DFT results

crystal  space group  theory  remark  energy of mixing from Y2Sc3N5 and Ga2Sc3N5 in the C2/m structure [meV/atom]
Sc6GaY3N10  Pm  TPSS  doubtful: it includes the strain energy of another functional's geometry  22.99